Computed values

At the r²SCAN+SOC level, monoclinic Cu6ZnMg2Ba3 [#12] (remark: doubtful: it includes the strain energy of another functional's geometry) shows a mixing energy relative to BaMgCu2 and BaZnCu2 in the R-3m structure of 3.407 meV per atom.